Calculated properties

With r²SCAN+rVV10, we obtain for the reaction PH3(g) → PH2* + H* (dissociative adsorption) at two neighbouring top atoms (bare C and bare C) on otherwise H-saturated 4H-SiC(000-1) (0.98 nm² surface cell) a transition-state interatomic distance of the P–C bond made in the reaction of 1.74 Å, a transition-state interatomic distance of the H–C bond made in the reaction of 2.08 Å, a transition-state interatomic distance of the P–H bond broken in the reaction of 1.48 Å and a lower bound on ν<sub>imag</sub> at the transition state of 293 cm^-1.